* MgCdZn2TeSe3 [Cm], +0.75% shear strain between [010] and [001]: DFT (r2SCAN) calculated smallest direct gap 1.728 eV
* BaMg3SnN4 [Cm]: DFT (PBEsol) lowest optical phonon frequency at Γ (imaginary shown as negative) 65.74 cm⁻¹
* MgCdHg4Te6 [P3m1], biaxial ε_∥ = +1.5%, (0001) plane: DFT (PBEsol) total energy per atom referenced to zero strain 3.387 meV/atom, mean in-plane stress σ_∥ (positive = tensile) 1.018 GPa
* SnNb2GaSb2 [P-4m2]: hybrid DFT (HSE06) compression modulus 130 GPa
* Zn4CdS2Te3 [Cm]: PBEsol+D3 E_mix (ref. Cd5S2Te3 and Zn5S2Te3, both Imm2) 0.651 meV/atom
* La2InSi [Amm2]: DFT (r2SCAN) mean atomic volume 29.6 Å³/atom
* Li4Se3S [P3m1], shear strain of +5.4% between the [0001] and [11-20] directions: hybrid DFT (HSE06) (remark: without LO-TO splitting) highest optical phonon frequency at Γ 376 cm⁻¹
* B19 TiAu [Pmma], +1% biaxial strain in the (001) plane: hybrid DFT (HSE06) calculated E_gap 0.00 eV
* cobalt digermanide (CoGe2) [Cmce], shear strain of +5.4% between the [001] and [100] directions: hybrid DFT (HSE06) density of states N(E) averaged over approximately E_F ± 0.4 eV 0.268 states/eV per atom, total energy per atom referenced to zero strain 8.915 meV/atom, tangential stress 3.778 GPa
* Be2CuInS4 [I-42m]: M06-SX calculated smallest direct gap 3.195 eV
* zirconium orthogermanate (ZrGeO4) [Cmmm]: DFT (PBEsol) low-frequency dielectric constant 24.4
* MgV2Ga4 [I4/mmm]: DFT (r2SCAN) ρ(300 K) 27.3 μΩ-cm